Simulation summary

crystal & symmetry & case & method & remark & result \\
\hline
hydroxylated (101) surface of α-cristobalite SiO$_2$, 4.9 OH nm⁻², all single silanols & - & reaction O-Ru(C5H5)* + O3 → O-Ru(C5H5O3)* (oxidant's insertion; following O-H* + RuCp2 → O-Ru(C5H5)* + CpH; the grafted Ru is bonded to one O and one OH of the surface), surface cell area 1.63 nm² & rev-vdW-DF2//r2SCAN+rVV10 & not checked against measurements & reaction energy relative to the separated reactants -0.85 eV \\
Ru(0001) with 0.25 ML of O in hcp hollows, (2×2) & - & band of the in-plane vibration of H bonded to three Ru (the lower in wavenumber of 2 such; 2 modes per cell) at the reacting site after the step H2 → H* + H* (H2 dissociates at a bond to H), 1.0 nm² supercell & r2SCAN+rVV10 & such values missed their lab check in r2SCAN+rVV10; the product may have lower forms & ω$_{harm}$ (lowest mode of the band) 733 cm-1; maximum harmonic wavenumber among the band's modes 754 cm-1 \\
amorphous indium gallium zinc oxide with an atomic ratio of In:Ga:Zn = 1:3:6 & - & Zn atom (with a share of the trapped electrons; neighbours O at 1.94, 2.00 and 2.03 Å; nearest metal Zn at 2.45 Å; 1.77 Å from the defect) at an O vacancy (charge 0; the missing O was bonded to 4 Zn; nearest metals Zn at 1.6 Å, Zn at 1.8 Å, Zn at 1.8 Å, Zn at 2.9 Å and Zn at 3.1 Å) & r²SCAN & a learned potential made the glass & gain ΔN$_s$ in sphere-integrated s-state occupation, referenced to the same atom in the defect-free system 0.05 \\
Pd$_2$Si & No. 189 & Fe$_2$P-type phase, stretched in the [10-10] direction under uniaxial stress conditions & r²SCAN & this method missed its lab check; in r2SCAN an instability sets in before the peak & ideal tensile strength (first maximum of the true stress) 15.2 GPa; σ$_{ideal}$/E 0.150 \\